First-principles data

compound, space group, theory, result
Mn3 S12 Sb4 Sm2, "P-1, No. 2", r2SCAN meta-GGA, elastic stiffness constant C24 2.2 GPa; elastic stiffness constant C25 -5.3 GPa; elastic stiffness constant C26 -5.4 GPa; elastic stiffness constant C34 2.1 GPa; elastic stiffness constant C35 -4.3 GPa; elastic stiffness constant C36 -3.0 GPa
Sm-Pd-Ga compound Sm2PdGa12, "P4/nbm, No. 125", r2SCAN meta-GGA, Ga 4p orbital occupancy per atom 2.1; barycentre of the filled part of the Ga 4p band referenced to the Fermi energy -3.80 eV
FeTaSe4 (iron tantalum selenide), "Pmn21, No. 31", r2SCAN+rVV10, magnetization M 0.00 Bohr magnetons per atom
LiThAlSi2 (lithium thorium aluminum silicide), "I-4m2, No. 119", r2SCAN meta-GGA, unscreened intraband plasma energy 4.83 eV; unscreened plasma energy (minimum over polarisation directions) 3.73 eV; lowest plasmon excitation energy 15.19 eV; localized surface plasmon resonance quality factor −ε_1/ε_2 at 633 nm 0.39; α_s (opaque sample) 39 %; daylight transmittance of a 10 nm film 27 %